Computed values

[DFT (PBEsol)] Pt5Pd (P4/mmm), (110) surface plane, thickness t = 7.8 Å: work function = 5.64 eV